Simulation summary

According to scalar-relativistic r2SCAN, an isolated system of one neutral tin atom and one neutral barium atom (lowest electronic state found, spin-unrestricted) has a Nα − Nβ at R = 0.9 Å of 4, a Nα − Nβ at R = 1 Å of 0.00, a Nα − Nβ at R = 1.1 Å of 0.00, a Nα − Nβ at R = 1.2 Å of 0.00, a Nα − Nβ at R = 1.3 Å of 0.00 and a Nα − Nβ at R = 1.4 Å of 0.00.
According to HSE06 on r2SCAN geometries, an O atom (bonded to 4 In; 3.69 Å from the defect) at an O vacancy (charge 0; the missing O was bonded to 2 In and 2 Ga; nearest metals In at 2.1 Å, In at 2.1 Å, Ga at 2.1 Å, Ga at 2.4 Å and In at 3.5 Å) in amorphous In-Ga-Zn-O (In:Ga:Zn = 3:2:1) (remark: such values missed their lab check; a learned potential made the glass) has an oxygen-17 quadrupolar coupling C_Q of 2.76 MHz.
According to r2SCAN + Boltzmann transport with electron-phonon scattering, B2 ScRh (space group Pm-3m) (remark: this method missed its lab check; may not be converged) has a phonon-limited electrical resistivity at 295 K of 3.62 uOhm cm and a phonon-limited electron mean free path at 295 K, calculated as ρλ divided by the phonon-limited resistivity of 48.1 nm.
At the LAK on r2SCAN geometries level, an O atom (neighbours Ga at 1.83 Å (which has 4 O), Zn at 1.94 Å (4 O), In at 2.06 Å (4 O); 2.85 Å from the defect) at an O vacancy (charge +1; the missing O was bonded to 1 In, 1 Ga and 1 Zn; nearest metals In at 1.7 Å, Zn at 1.9 Å, Ga at 2.7 Å, Zn at 2.9 Å and Zn at 3.6 Å) in InGaZnO₄ (amorphous, low density, 4.75 g/cm³) (remark: not checked against measurements; a learned potential made the glass; this form is never the stable one in HSE06) shows a contact hyperfine parameter for O-17 of -47.1 MHz, a ¹⁷O hyperfine principal value (smallest in magnitude) of -39.0 MHz, a ¹⁷O hyperfine tensor eigenvalue of second-largest magnitude of -39.3 MHz and a ¹⁷O hyperfine coupling Azz (largest-magnitude principal value) of -63.1 MHz.
According to rev-vdW-DF2//r2SCAN+rVV10, the reaction 1/2 Cl2(g) → Cl(surface) on Cl-covered Al(111) at a coverage of 7.3 Cl atoms/nm², starting from the clean surface (0.83 nm² cell) (remark: r2SCAN+rVV10 missed its lab check; a rebuilt layer, which a real surface needn't reach) has a cumulative average reaction energy up to this coverage, starting from zero of -2.21 eV and an average ΔE of reaction over the coverage range from 4.8 per nm² to the present coverage of -2.30 eV.
At the ωB97M-V//r2SCAN+rVV10 level, CF precursor or reactant on an unpassivated α-Al₂O₃(0001) surface (coverage 0.73 per nm², reacted: split into C (on Al and O) and F (on Al), 1 C-F bond opened) (remark: not checked against measurements; other products may be lower) shows an adsorption energy of the reacted state relative to the gas-phase molecule (negative if exothermic) of -2.60 eV.
According to RPBE//r2SCAN+rVV10, a neutral Ge atom on Si's site in SiC (4H polytype, (112̄0) face, H-covered) (1.07 nm² cell) (remark: r2SCAN+rVV10 missed its lab check) has a segregation energy from the fifth atomic layer to the top atomic layer (negative if favourable) of -0.25 eV, a segregation energy from the fifth atomic layer to the second atomic layer (negative if favourable) of -0.03 eV, a segregation energy from the fifth atomic layer to the third atomic layer (negative if favourable) of -0.01 eV and a segregation energy from the fifth atomic layer to the fourth atomic layer (negative if favourable) of 0.00 eV.
At the HSE06 on r2SCAN+rVV10 geometries level, a free-standing (010) film of 3 cation layers cut from monoclinic (P21/c) Hf0.5Zr0.5O2 (Hf and Zr in alternate planes, bare) (remark: not checked against measurements; it may have no barrier to the lower form; only metastable) shows a surface formation energy (mean of both faces) of 1.99 J/m2, a relative energy ΔE referenced to monoclinic P21/c bulk of 1101.2 meV per cation and an unsigned vacuum potential jump ΔV_vac between opposite faces of 0.33 eV.
At the rev-vdW-DF2 level, the reaction TiCpCl3* + H* → TiCl3* + CpH* on Si-terminated C54-TiSi2(111) (remark: this method puts whole depositions too far uphill) shows a reaction energy for separately adsorbed reactants and products of 0.29 eV.
According to LDA on r2SCAN+rVV10 geometries, Gd_Hf at the 180° domain wall on (010) in polar orthorhombic HfO₂ (space group Pca2_1) (with the tetragonal pattern kept and the polar layers in register, charge -1, defect at (0, 0, 0) of the non-polar parent's cell, one defect per 53 Å² of wall, wall moving with oxygen staying in its cation tetrahedron) (remark: not checked against measurements; uncorrected for its images' field, which can attract the wall) has a highest overall energy barrier for domain-wall motion past the defect in the easier direction of 0.419 eV and an overall DW propagation barrier across the defect site (harder direction) of 0.497 eV.
According to PBE0-D3(BJ) on r2SCAN+rVV10 geometries, the reaction Si-H + H2 → Si-H + H2 of one molecule with one Si-H bond in a-Si:H with 10 at.% H (H₁₂Si₁₀₈ model) (at one 1.5 Å bond picked as typical, with the attacked Si bonded to H at 1.50, Si at 2.33, Si at 2.35 and Si at 2.48 Å, and the leaving H to 1 Si) (remark: barely checked against measurements; a learned potential made the glass; other bonds change too; some cells of the glass have a lower form; probably about 0.2 eV too low, to judge by coupled cluster on molecules) has a transition-state energy relative to the gas-phase molecule and pristine glass of 2.35 eV.
At the rev-vdW-DF2 level, the surface step AlH₂(N(CH₃)₂)* → AlH(N(CH₃)₂)* + H* on the Al/Ni-terminated NiAl(110) surface shows an Al–H distance in the transition state, breaking bond of 2.53 angstrom, a TS imaginary mode frequency with a frozen slab (absolute value) of 447 cm⁻¹, a net atomic Bader charges summed over the adsorbate in the transition state of -0.04 e and a change in forward activation energy on including zero-point energy of -0.07 eV.
According to r2SCAN, a nearest-neighbor Sn_{Si}–As_{Si} pair in diamond cubic Si (charge +1) (remark: such values missed their lab check; one k-point can split like atoms by about 0.3 eV; the frozen core may make Si's shifts 10 to 20% too large) has an initial-state Si 2p core-level binding-energy shift relative to the perfect crystal, averaged over 3 atoms 3.0 Å from the defect center of 0.80 eV, an initial-state Si 2p core-level binding-energy shift relative to the perfect crystal, averaged over 3 atoms 3.2 Å from the defect center of 0.23 eV, an initial-state Si 2p core-level binding-energy shift relative to the perfect crystal, averaged over 5 atoms 4.0 Å from the defect center of 0.34 eV and an initial-state Si 2p core-level binding-energy shift relative to the perfect crystal, averaged over 6 atoms 4.9 Å from the defect center of 0.26 eV.
At the r2SCAN level, zinc blende AlN with Zn on 25% of the cation sites and Ti on 25% of the cation sites (stress-free, one quasi-random Al24Zn12Ti12N48 cell) (remark: not checked against measurements) shows an energy difference from the wurtzite phase, E − E_wurtzite of 40.4 meV per formula unit.
According to LC-ωPBE-D3(BJ)/SMD//B3LYP-D4, aqueous Si–N hydrolysis of the SiF₃-NH₂ cluster model of SiN_x with water as the attacking species (3 further explicit waters, in pure water, associative path) (remark: this method missed its lab check) has a free energy of the pre-reaction complex with respect to the isolated reactants at 25 °C of 22.1 kJ mol⁻¹, a Gibbs free energy of the first intermediate (adduct) relative to the separated reactants at 25 °C of 6.6 kJ mol⁻¹, a ΔG(separated reactants → adduct Int2) at 25 °C of 13.1 kJ mol⁻¹, an Int3 adduct free energy vs. free reactants (25 °C) of -48.4 kJ mol⁻¹, a ΔG_TS4 relative to the sum of the isolated reactants (Si-N scission, T = 25 °C) of -4.8 kJ mol⁻¹ and a ΔG of the product complex vs. separated reactants (25 °C) of -82.7 kJ mol⁻¹.
At the optB88-vdW//rev-vdW-DF2 level, CH₂C(C)O(a) → CH₂(a) + CCO(a) on the ruthenium (101̄1) surface (remark: the same calculation in rev-vdW-DF2 missed its lab check) shows an activation energy from the adsorbed reactant of 0.69 eV.